At the HSE06 on r2SCAN geometries level, an O atom (bonded to 1 Ga and 2 Zn; 2.79 Å from the defect) at an O vacancy holding one H (charge -1; as H on metal; the missing O was bonded to 3 Ga; nearest metals Ga at 1.6 Å, Ga at 2.1 Å, Ga at 2.2 Å, Zn at 3.2 Å and Ga at 3.6 Å) in amorphous Ga-Zn oxide (Ga:Zn = 5:1) (remark: such values missed their lab check; a learned potential made the glass; metals trap two of the electrons) shows a ¹⁷O NMR quadrupolar coupling parameter C_Q of 5.10 MHz. At the DFT (PBEsol) level, Sn6 supported on trimethylsilylated α-cristobalite SiO2(101) with OSiMe3 and OH surface densities of 2.4 and 2.4 nm⁻², respectively (lowest-energy isomer identified, without surface reaction) (remark: the same calculation in r2SCAN+rVV10 missed its lab check; may include a change of the surface itself; includes a change of depth between the clusters) shows an energy required to break up into separate 4- and 2-atom clusters on the surface of 4.22 eV. According to HSE06 ΔSCF on r2SCAN+rVV10 geometries, a C atom (in CH3AlCl; bonded to 3 H and Al) of reacted AlMe2Cl (split into CH3AlCl (on Ge and Si) and CH3 (on Si)) on uncovered (100) face of Si0.5Ge0.5, reconstructed into asymmetric dimers with primitive (2×2) periodicity (adsorbed at an areal density of 0.82/nm²) (remark: not checked against measurements; one random arrangement of the alloy; other products may be lower) has a C 1s CLS (reference: C bonded to 3 H and Al in AlMe2Cl gas) of -1.06 eV. According to r2SCAN on HSE06 geometries, a C–C defect pair (CB–CN) in h-BN (P63/mmc) (at the measured lattice, charge -1, spin 1/2, about C2v symmetry, nucleus: B with 3 N at 1.44 to 1.45 Å, 2.49 Å from the atom with the most spin, mean of 2 alike) has a ¹¹B quadrupolar coupling constant CQ of 3.45 MHz and a ∫(ρ↑ − ρ↓) dV over the atom's Voronoi cell of 0.038 electrons.